We ran optB88-vdW on Sb substituting for Si (next to 3 Ge and 1 Sn) in Si2GeSn in R-3m (1 in 16) and found that its density of states within about 0.4 eV of the Fermi level is 0.171 states/eV per atom.
We ran r2SCAN on substitutional Li on the Pd site (Li_Pd) (next to 4 Ag and 8 Pd) in AgHfPd6 in P4/mmm, #123 (on 1 of 24 sublattice sites) and found that its density of states within about 0.4 eV of the Fermi level is 0.678 states/eV per atom.
We ran r²SCAN-L on VWGeSi3 in Amm2 and found that its density of states within about 0.4 eV of the Fermi level is 0.329 states/eV per atom.
When N5Y4Zr in I4/m, #87 is calculated with HISS, the density of states within about 0.4 eV of the Fermi level is 0.125 states/eV per atom.
When a neutral Ti-on-Te antisite (site 4 of 5) in HfTi4Te10 in P-3m1 (45-atom cell) is calculated with HSE06+D3(BJ), the density of states within about 0.4 eV of the Fermi level is 0.436 states/eV per atom.
We ran r²SCAN+SOC on AuLa2Rh3Sb4 in P-4m2, #115 and found that its density of states within about 0.4 eV of the Fermi level is 0.464 states/eV per atom.
We ran r2SCAN on a neutral Ba vacancy (V_Ba) (next to 3 Au) in AgAu5Ba8 in I-4, #82 (supercell of 28 atoms) and found that its density of states within about 0.4 eV of the Fermi level is 0.750 states/eV per atom.
When a neutral Co antisite on the Ga site (Co_Ga) in Co2GaHf2InIr2 in P-4m2, #115 (supercell of 32 atoms) is calculated with r2SCAN, the density of states within about 0.4 eV of the Fermi level is 0.336 states/eV per atom, the spin polarisation near the Fermi level is 49.91 %, the net spin moment of the cell is 10.46 μB and the largest spin moment on one atom is 2.177 μB.
We ran PBEsol on substitutional vanadium on the Ti site in F5OTi2 in Imm2, #44 (on 1 of 8 sublattice sites) and found that its density of states within about 0.4 eV of the Fermi level is 0.432 states/eV per atom, its spin polarisation near the Fermi level is 53.95 % and its net spin moment of the cell is 4.958 μB.
When Ga6Sr in P4/mmm, #123 is calculated with rSCAN, the density of states within about 0.4 eV of the Fermi level is 0.275 states/eV per atom.
When substitutional I on the S site (I_S) in 1T-tantalum disulfide (doped with 12.5% iodine) is calculated with r²SCAN+rVV10, the density of states within about 0.4 eV of the Fermi level is 0.498 states/eV per atom.
When substitutional Si on the Sn site (Si_Sn) in Ni2SnTi in Fm-3m, #225 (on 1 of 8 sublattice sites) is calculated with LDA, the density of states within about 0.4 eV of the Fermi level is 0.660 states/eV per atom.
We ran AM05 on AlCa2Sc2Se6 in C2/m, #12 and found that its density of states within about 0.4 eV of the Fermi level is 0.355 states/eV per atom.
When In3Mg19Sn2 in P1, #1 (close dopant pair) is calculated with HSE06, the density of states within about 0.4 eV of the Fermi level is 0.372 states/eV per atom.
When substitutional Lu on the Mo site (Lu_Mo) in AlB2-type molybdenum diboride (doped with 5.56% lutetium) is calculated with HSE06, the density of states within about 0.4 eV of the Fermi level is 0.378 states/eV per atom.
When Co substituting for Ni in MgNi2P2 in I4/mmm (1 in 10) is calculated with HSE06, the density of states within about 0.4 eV of the Fermi level is 0.318 states/eV per atom.
We ran PBEsol on substitutional Se on the Sb site (Se_Sb) (next to 1 In and 5 Sn) in InSb3Sn2 in I4/mmm, #139 (on 1 of 15 sublattice sites) (remark: doubtful) and found that its density of states within about 0.4 eV of the Fermi level is 0.464 states/eV per atom.
When TbAl2 in I41/amd is calculated with PBEsol, the density of states within about 0.4 eV of the Fermi level is 2.385 states/eV per atom, the spin polarisation near the Fermi level is -78.18 % and the largest spin moment on one atom is 5.854 μB.
When substitutional Zn on the Mn site (Zn_Mn) in InMnV6 in Pm-3, #200 (on 1 of 4 sublattice sites) is calculated with LDA, the density of states within about 0.4 eV of the Fermi level is 1.106 states/eV per atom.
We ran LDA on substitutional Al on the Sn site (Al_Sn) (5-fold site) in Au8Ba3Sn3 in P-1, #2 (on 1 of 6 sublattice sites) and found that its density of states within about 0.4 eV of the Fermi level is 0.412 states/eV per atom.
We ran HSE06+D3(BJ) on PtTe in R-3m, #166 and found that its density of states within about 0.4 eV of the Fermi level is 0.368 states/eV per atom.
When substitutional Si on the Al site (Si_Al) (next to 8 Al and 4 Zr) in Al5Ti2Zr in I4/mmm, #139 (on 1 of 25 sublattice sites) is calculated with PBEsol, the density of states within about 0.4 eV of the Fermi level is 0.529 states/eV per atom.
We ran r2SCAN on substitutional Sb on the Si site (Sb_Si) (site 5 of 7) in GeSi15 in R3, #146 (on 1 of 30 sublattice sites) and found that its density of states within about 0.4 eV of the Fermi level is 0.179 states/eV per atom.
When a neutral C interstitial defect (C_i) in Ga5PtRh4 in P4/mmm, #123 (supercell of 40 atoms) is calculated with r²SCAN+SOC, the density of states within about 0.4 eV of the Fermi level is 0.321 states/eV per atom.